{"formula": "Ba2ZrPtO6", "sg": "Fm-3m, #225", "xc": "r2SCAN meta-GGA", "K_0 [GPa]": 175}